We ran DFT (PBEsol) on triclinic Na$_3$Cu$_3$P$_2$Se$_2$S$_6$ (P1) and found that its enthalpy of formation is -0.54 eV/atom.
We ran DFT (r2SCAN) on cubic Li$_2$CaGe (Fm-3m) and found that its enthalpy of formation is -0.49 eV/atom.
When rhombohedral PbAt$_2$ (R-3m) is calculated with rVV10, the enthalpy of formation is -0.69 eV/atom.
We ran DFT (PBEsol) on Hf4Ge3Sn (Cmm2) (remark: doubtful: it relaxed to a cell whose proportions differ from the given one's by over 8%) and found that its enthalpy of formation is -0.41 eV/atom.
When BeCu2SiS4 (Ama2) is calculated with DFT (PBEsol), the enthalpy of formation is -0.63 eV/atom.
When hexagonal La$_{12}$NiAuIn$_4$ (P-62m) is calculated with DFT (r2SCAN), the enthalpy of formation is -0.45 eV/atom.
When hexagonal Zr$_4$SiCdC$_2$ (P-6m2) is calculated with PET-MAD-S 1.6 (machine-learned potential), the enthalpy of formation is -0.76 eV/atom.
When Y2Mn3FeSi4 (P-4m2) is calculated with PET-OMat-S (machine-learned potential), the enthalpy of formation is -0.66 eV/atom.